formula; symmetry; functional; interband ε2 (0.5 eV); interband ε2 (0.75 eV); interband ε2 (1 eV); interband ε2 (1.25 eV); interband ε2 (1.5 eV); interband ε2 (2 eV)
Cu3Si; Pm-3m, cubic; r²SCAN; 9.9; 18; 22; 22; 23; 10